First-principles data

* Rb4ZnAs2 (R-3m): HSE06 hybrid DFT computed band gap 1.2 eV
* ScBiS3 (R3c), under uniaxial strain of -0.8% in the [1-100] direction: r2SCAN meta-GGA atomic volume 24 Å^3/atom
* ScHfTaO6 (P4_2nm), +4.5% strain along [100], no Poisson relaxation: r2SCAN meta-GGA computed minimum direct band gap 3.912 eV
* NiAs-type AlAs (P63/mmc), +2% uniaxial strain along [0001], other dimensions held: SCAN DOS within ~0.2 eV of E_F 0.189 states/eV per atom, Fermi-surface average of v_F 6.762 10⁵ m/s, ΔE vs. the undeformed cell 4.194 meV per atom, applied uniaxial stress (σ > 0 for tension) 3.189 GPa
* LaCu2BiO2Se2 (P4mm), (100) biaxial strain, ε = +0.5%: r2SCAN+D3(BJ) atomic volume 17 Å^3/atom
* CuC2N2S2 (C2/m): r2SCAN+rVV10 min. optical phonon freq. at Γ (imag. as negative) -88.11 cm⁻¹
* LaNi2Ge (R-3m): r2SCAN meta-GGA resistivity ρ at 300 K 19 μΩ·cm
* InBPAs (Pmm2): PET-OMAD-S (machine-learned potential) modulus of rigidity (Hill average) 40.02 GPa, Young's modulus (Voigt–Reuss–Hill average) 104.5 GPa, Hill-averaged Poisson ratio 0.305, hardness (Vickers, empirical estimate) 6.043 GPa, longitudinal wave speed c_L in a polycrystal 5.257 km s⁻¹, transverse wave speed c_T in a polycrystalline solid 2.784 km s⁻¹
* NaIF6 (R-3): r2SCAN+D3(BJ)-ATM atomic volume 14 Å^3/atom
* Hg2Br3I (Cm), external pressure of 2 GPa: DFT-LDA (remark: doubtful; without LO-TO splitting) highest Γ-point phonon frequency 156 cm⁻¹
* ScTiAg8 (P4/m): MACE-MPA-0 (machine-learned potential) bulk modulus B 91 GPa
* chalcopyrite InGaP2 (I-42d): HSE06 hybrid DFT atomic volume 23 Å^3/atom